* Ti4Co4Ge7 (I4/mmm): DFT-r2SCAN electric field gradient V_zz at Co -2.85 ×10²¹ V/m², (V_xx − V_yy)/V_zz at the Co site 0.42, magnitude of C_Q(Co) 28.9 MHz, Co NQR frequency ν_NQR (highest line) 6.09 MHz
* orthorhombic Au2GaBi (#59): DFT-r2SCAN shortest Au–Ga distance 2.65 Å, shortest Au–Bi distance 3.00 Å
* monoclinic Ca3InN3 (#14): DFT-r2SCAN ΔH_f -0.8 eV atom⁻¹
* orthorhombic CsHTe (#38): r²SCAN+rVV10 slope of E_g versus pressure -181 meV/GPa, calculated dE_g/d ln V 2.38 eV, calculated dE_g^dir/d ln V 1.32 eV, B 13.1 GPa
* double perovskite Sr2NdTaO6: DFT-r2SCAN m*_DOS (electrons) 0.78 m₀, effective DOS N_c (T = 300 K) 1.7e+19 cm⁻³, energy separation between the two lowest conduction bands 0.10 eV, effective mass of a hole (m*_h) 5.7 m₀, hole density-of-states effective mass 12 m₀, VB effective density of states at 300 K 1.1e+21 cm⁻³
* orthorhombic RhPSe (#31): r²SCAN shifted to the HSE06 gap long-wavelength limit of the optical refractive index n_∞ 3.99, electronic contribution to the dielectric constant 15.9, index of refraction n for 589 nm light 5.43, birefringence Δn at long wavelengths 0.243, refractive-index anisotropy at 589 nm 0.538, optical absorption edge at 1 μm⁻¹ (direct transitions only) 1.62 eV
* GaSF (Pnnm): r²SCAN+rVV10 shifted to the HSE06 gap long-wavelength limit of the optical refractive index n_∞ 2.04, electronic contribution to the dielectric constant 4.18, index of refraction n for 589 nm light 2.10, birefringence Δn at long wavelengths 0.210, refractive-index anisotropy at 589 nm 0.237, ν_d 26
* orthorhombic VW2Mo (#71): DFT-r2SCAN V 3d partial density of states at the Fermi level per eV per V atom 0.52, W 5d partial density of states at the Fermi level per eV per W atom 0.27, Mo 4d partial density of states at the Fermi level per eV per Mo atom 0.29